Calculated properties

| Formula | Space group | System | Method | Remark | Result |
|---|---|---|---|---|---|
| AgCu3Al3 | I4mm, #107 | - | r2SCAN+SOC | - | theoretical E_g 0.00 eV |
| YAgCuIn | F-43m | - | r²SCAN | - | lowest zone-center optical phonon frequency (negative if imaginary) 90.36 cm⁻¹ |
| C24H12Cl4N4O2S8 | P-1, #2 | at 1 GPa | mBEEF | - | density of states N(E) averaged over approximately E_F ± 0.4 eV 0.076 states/eV per atom |
| LaBi2O4Cl | P4/mmm | +0.5% biaxial strain in the (001) plane | PBEsol+D3(BJ)-ATM | - | average electron effective mass 0.26 m_0 |
| Zr3TiSb4 | P3m1, #156 | - | r²SCAN | - | enthalpy of formation -0.73 eV per atom |
| Zr3TiCo4Ge4 | Pm, #6 | +2.4% uniaxial strain along [100], other dimensions held | MS1 | - | density of states N(E) averaged over approximately E_F ± 0.4 eV 0.659 states/eV per atom |
| CaIn2GeO6 | R-3, #148 | R-3 order with 20% unlike pairs | HSE | doubtful: it includes the strain energy of another functional's geometry | enthalpy of formation -1.95 eV per atom |
| Li7Cu | Cmmm, #65 | - | PET-MAD-S 1.6 (machine-learned potential) | - | enthalpy of formation 0.03 eV per atom |